First-principles data

At the DFT (r2SCAN) level, rhombohedral La3O2NSe (R3m, rhombohedral) shows a largest squared coupling factor of the longitudinal thickness mode of 2.5 %, a maximum longitudinal piezoelectric strain coefficient of 14.8 pC/N, a maximum longitudinal piezoelectric constant e33 of 0.92 C m⁻², a maximum effective transverse piezoelectric coefficient e31,f of 1.04 C m⁻², a maximum piezoelectric voltage constant g33 of 61.5 mV m/N and a maximum energy harvesting figure of merit e31,f²/ε of 4.5 GPa.
At the DFT (r2SCAN) level, trigonal NaSbF6 (P312, trigonal) shows a largest squared coupling factor of the longitudinal thickness mode of 0.1 %, a maximum longitudinal piezoelectric strain coefficient of 6.6 pC/N, a maximum longitudinal piezoelectric constant e33 of 0.03 C m⁻², a maximum effective transverse piezoelectric coefficient e31,f of 0.20 C m⁻², a maximum piezoelectric voltage constant g33 of 186.6 mV m/N and a maximum energy harvesting figure of merit e31,f²/ε of 1.2 GPa.
According to DFT (r2SCAN), α-BiB3O6 (C2) has a largest squared coupling factor of the longitudinal thickness mode of 21.6 %, a maximum longitudinal piezoelectric strain coefficient of 39.2 pC/N, a maximum longitudinal piezoelectric constant e33 of 1.12 C m⁻², a maximum effective transverse piezoelectric coefficient e31,f of 0.94 C m⁻², a maximum piezoelectric voltage constant g33 of 560.2 mV m/N and a maximum energy harvesting figure of merit e31,f²/ε of 10.9 GPa.
According to DFT (r2SCAN), RbLiCl2 (P3121) has a largest squared coupling factor of the longitudinal thickness mode of 5.2 %, a maximum longitudinal piezoelectric strain coefficient of 24.3 pC/N, a maximum longitudinal piezoelectric constant e33 of 0.25 C m⁻², a maximum effective transverse piezoelectric coefficient e31,f of 0.40 C m⁻², a maximum piezoelectric voltage constant g33 of 425.0 mV m/N and a maximum energy harvesting figure of merit e31,f²/ε of 3.3 GPa.
At the DFT (r2SCAN) level, BaZnF4 (Cmc21) shows a largest squared coupling factor of the longitudinal thickness mode of 5.9 %, a maximum longitudinal piezoelectric strain coefficient of 12.5 pC/N, a maximum longitudinal piezoelectric constant e33 of 0.68 C m⁻², a maximum effective transverse piezoelectric coefficient e31,f of 0.74 C m⁻², a maximum piezoelectric voltage constant g33 of 131.7 mV m/N and a maximum energy harvesting figure of merit e31,f²/ε of 4.3 GPa.
According to DFT (r2SCAN), orthorhombic AlLa3O6 (Cmc21, orthorhombic) has a largest squared coupling factor of the longitudinal thickness mode of 0.1 %, a maximum longitudinal piezoelectric strain coefficient of 1.5 pC/N, a maximum longitudinal piezoelectric constant e33 of 0.20 C m⁻², a maximum effective transverse piezoelectric coefficient e31,f of 0.47 C m⁻², a maximum piezoelectric voltage constant g33 of 9.6 mV m/N and a maximum energy harvesting figure of merit e31,f²/ε of 1.6 GPa.
At the DFT (r2SCAN) level, hexagonal K2GeF6 (P63mc, hexagonal) shows a largest squared coupling factor of the longitudinal thickness mode of 0.6 %, a maximum longitudinal piezoelectric strain coefficient of 1.9 pC/N, a maximum longitudinal piezoelectric constant e33 of 0.12 C m⁻², a maximum effective transverse piezoelectric coefficient e31,f of 0.07 C m⁻², a maximum piezoelectric voltage constant g33 of 35.5 mV m/N and a maximum energy harvesting figure of merit e31,f²/ε of 0.1 GPa.
According to DFT (r2SCAN), hexagonal CuTb3GeO7 (P63, hexagonal) has a largest squared coupling factor of the longitudinal thickness mode of 31.0 %, a maximum longitudinal piezoelectric strain coefficient of 79.6 pC/N, a maximum longitudinal piezoelectric constant e33 of 2.71 C m⁻², a maximum effective transverse piezoelectric coefficient e31,f of 2.82 C m⁻², a maximum piezoelectric voltage constant g33 of 227.0 mV m/N and a maximum energy harvesting figure of merit e31,f²/ε of 33.8 GPa.
At the DFT (r2SCAN) level, NaAlSiS4 (I-4) shows a largest squared coupling factor of the longitudinal thickness mode of 5.0 %, a maximum longitudinal piezoelectric strain coefficient of 18.1 pC/N, a maximum longitudinal piezoelectric constant e33 of 0.43 C m⁻², a maximum piezoelectric voltage constant g33 of 228.0 mV m/N, a hydrostatic piezoelectric coefficient dh of 0.0 pC/N and a largest shear piezoelectric strain constant of 78.7 pC/N.
According to DFT (r2SCAN), orthorhombic InO2H (Pmn21, orthorhombic) has a largest squared coupling factor of the longitudinal thickness mode of 5.5 %, a maximum longitudinal piezoelectric strain coefficient of 5.0 pC/N, a maximum longitudinal piezoelectric constant e33 of 1.09 C m⁻², a maximum piezoelectric voltage constant g33 of 51.0 mV m/N, a hydrostatic piezoelectric coefficient dh of 4.7 pC/N and a largest shear piezoelectric strain constant of 5.7 pC/N.
According to DFT (r2SCAN), orthorhombic La3O6B (Cmc21, orthorhombic) has a largest squared coupling factor of the longitudinal thickness mode of 0.3 %, a maximum longitudinal piezoelectric strain coefficient of 3.6 pC/N, a maximum longitudinal piezoelectric constant e33 of 0.30 C m⁻², a maximum effective transverse piezoelectric coefficient e31,f of 0.32 C m⁻², a maximum piezoelectric voltage constant g33 of 19.2 mV m/N and a maximum energy harvesting figure of merit e31,f²/ε of 0.6 GPa.
According to r²SCAN+rVV10, rhombohedral PbAgBr3 (R3c, rhombohedral) has a largest squared coupling factor of the longitudinal thickness mode of 4.0 %, a maximum longitudinal piezoelectric strain coefficient of 26.2 pC/N, a maximum longitudinal piezoelectric constant e33 of 0.52 C m⁻², a maximum effective transverse piezoelectric coefficient e31,f of 0.40 C m⁻², a maximum piezoelectric voltage constant g33 of 158.5 mV m/N and a maximum energy harvesting figure of merit e31,f²/ε of 1.1 GPa.
At the DFT (r2SCAN) level, monoclinic Nb2LiNaO6 (Pc, monoclinic) shows a largest squared coupling factor of the longitudinal thickness mode of 42.6 %, a maximum longitudinal piezoelectric strain coefficient of 73.0 pC/N, a maximum longitudinal piezoelectric constant e33 of 5.31 C m⁻², a maximum effective transverse piezoelectric coefficient e31,f of 5.40 C m⁻², a maximum piezoelectric voltage constant g33 of 105.7 mV m/N and a maximum energy harvesting figure of merit e31,f²/ε of 52.8 GPa.
According to DFT (r2SCAN), orthorhombic MgLi2Br4 (Pmn21, orthorhombic) has a largest squared coupling factor of the longitudinal thickness mode of 6.9 %, a maximum longitudinal piezoelectric strain coefficient of 16.5 pC/N, a maximum longitudinal piezoelectric constant e33 of 0.26 C m⁻², a maximum effective transverse piezoelectric coefficient e31,f of 0.19 C m⁻², a maximum piezoelectric voltage constant g33 of 355.0 mV m/N and a maximum energy harvesting figure of merit e31,f²/ε of 0.9 GPa.
According to DFT (r2SCAN), Be2TiO4 (P21212) has a largest squared coupling factor of the longitudinal thickness mode of 3.2 %, a maximum longitudinal piezoelectric strain coefficient of 7.9 pC/N, a maximum longitudinal piezoelectric constant e33 of 1.57 C m⁻², a maximum effective transverse piezoelectric coefficient e31,f of 2.20 C m⁻², a maximum piezoelectric voltage constant g33 of 33.4 mV m/N and a maximum energy harvesting figure of merit e31,f²/ε of 17.5 GPa.
At the DFT (r2SCAN) level, orthorhombic TiPN3 (Pmc21, orthorhombic) shows a largest squared coupling factor of the longitudinal thickness mode of 4.7 %, a maximum longitudinal piezoelectric strain coefficient of 10.1 pC/N, a maximum longitudinal piezoelectric constant e33 of 1.91 C m⁻², a maximum effective transverse piezoelectric coefficient e31,f of 1.17 C m⁻², a maximum piezoelectric voltage constant g33 of 39.4 mV m/N and a maximum energy harvesting figure of merit e31,f²/ε of 5.0 GPa.
According to r²SCAN+rVV10, orthorhombic Na3PSe2S2 (Fmm2, orthorhombic) has a largest squared coupling factor of the longitudinal thickness mode of 14.2 %, a maximum longitudinal piezoelectric strain coefficient of 32.1 pC/N, a maximum longitudinal piezoelectric constant e33 of 0.73 C m⁻², a maximum effective transverse piezoelectric coefficient e31,f of 0.69 C m⁻², a maximum piezoelectric voltage constant g33 of 290.0 mV m/N and a maximum energy harvesting figure of merit e31,f²/ε of 4.7 GPa.
At the DFT (r2SCAN) level, iodosodalite (Al3Na4Si3O12I) shows a largest squared coupling factor of the longitudinal thickness mode of 2.1 %, a maximum longitudinal piezoelectric strain coefficient of 4.6 pC/N, a maximum longitudinal piezoelectric constant e33 of 0.33 C m⁻², a maximum effective transverse piezoelectric coefficient e31,f of 0.29 C m⁻², a maximum piezoelectric voltage constant g33 of 95.2 mV m/N and a maximum energy harvesting figure of merit e31,f²/ε of 1.8 GPa.
According to DFT (r2SCAN), rhombohedral K2IO6N (R3, rhombohedral) has a largest squared coupling factor of the longitudinal thickness mode of 37.1 %, a maximum longitudinal piezoelectric constant e33 of 0.53 C m⁻², a maximum effective transverse piezoelectric coefficient e31,f of 0.30 C m⁻², a maximum energy harvesting figure of merit e31,f²/ε of 1.5 GPa, a hydrostatic piezoelectric coefficient dh of 51.6 pC/N and a minimum principal strain per unit electric field along the polar axis of -6.4 pC/N.
According to r²SCAN+rVV10, rhombohedral AgNa2AsCl6 (R3, rhombohedral) has a largest squared coupling factor of the longitudinal thickness mode of 0.6 %, a maximum longitudinal piezoelectric strain coefficient of 11.0 pC/N, a maximum longitudinal piezoelectric constant e33 of 0.18 C m⁻², a maximum piezoelectric voltage constant g33 of 87.0 mV m/N, a hydrostatic piezoelectric coefficient dh of 4.2 pC/N and a largest shear piezoelectric strain constant of 23.3 pC/N.
According to DFT (r2SCAN), huntite-type HoGa3B4O12 has a largest squared coupling factor of the longitudinal thickness mode of 2.2 %, a maximum longitudinal piezoelectric strain coefficient of 7.0 pC/N, a maximum longitudinal piezoelectric constant e33 of 0.90 C m⁻², a maximum effective transverse piezoelectric coefficient e31,f of 1.51 C m⁻², a maximum piezoelectric voltage constant g33 of 62.7 mV m/N and a maximum energy harvesting figure of merit e31,f²/ε of 23.5 GPa.
At the DFT (r2SCAN) level, orthorhombic AgLiCl2 (Pmn21, orthorhombic) shows a largest squared coupling factor of the longitudinal thickness mode of 16.4 %, a maximum longitudinal piezoelectric strain coefficient of 64.7 pC/N, a maximum longitudinal piezoelectric constant e33 of 0.55 C m⁻², a maximum piezoelectric voltage constant g33 of 621.5 mV m/N, a hydrostatic piezoelectric coefficient dh of 5.8 pC/N and a largest shear piezoelectric strain constant of 85.4 pC/N.
At the DFT (r2SCAN) level, orthorhombic PtBaNaH5 (Imm2, orthorhombic) shows a largest squared coupling factor of the longitudinal thickness mode of 11.3 %, a maximum longitudinal piezoelectric constant e33 of 0.67 C m⁻², a maximum effective transverse piezoelectric coefficient e31,f of 0.91 C m⁻², a hydrostatic piezoelectric coefficient dh of 5.6 pC/N and a minimum principal strain per unit electric field along the polar axis of -17.1 pC/N.
According to DFT (r2SCAN), orthorhombic Bi3LiO4Br2 (Amm2, orthorhombic) has a largest squared coupling factor of the longitudinal thickness mode of 5.6 %, a maximum longitudinal piezoelectric strain coefficient of 11.1 pC/N, a maximum longitudinal piezoelectric constant e33 of 0.63 C m⁻², a maximum piezoelectric voltage constant g33 of 79.1 mV m/N, a hydrostatic piezoelectric coefficient dh of 14.2 pC/N and a largest shear piezoelectric strain constant of 13.3 pC/N.